{"formula": "O6PdSe2", "sg": "#14", "xc": "r2SCAN shifted to the HSE06 gap", "direct absorption edge (α = 1 μm⁻¹) [eV]": 3.00, "calculated blueshift of the absorption onset from the bandgap [eV]": 0.17, "direct absorption edge (α = 10 μm⁻¹) [eV]": 3.29, "direct absorption coefficient at 589 nm [per μm]": 0.00, "photovoltaic efficiency limit of a 0.5 μm film from direct optical transitions [%]": 4.6}
{"formula": "BiCs2O8PW", "sg": "#73", "xc": "DFT (r2SCAN)", "conduction-band effective mass [m_e]": 2.20}
{"formula": "NbMoB3", "sg": "Cmcm", "xc": "DFT (r2SCAN)", "Nb 4d orbital occupancy per atom": 4.1, "E_F-referenced center of mass of the occupied Nb 4d partial DOS [eV]": -4.55, "Mo 4d orbital occupancy per atom": 5.1, "E_F-referenced center of mass of the occupied Mo 4d partial DOS [eV]": -3.75, "B 2p orbital occupancy per atom": 2.4, "E_F-referenced center of mass of the occupied B 2p partial DOS [eV]": -5.85}
{"formula": "Al4Zn2Zr3", "sg": "#12", "xc": "DFT (r2SCAN)", "(ρλ)_max (worst transport axis) [×10⁻¹⁶ Ω m²]": 41.4}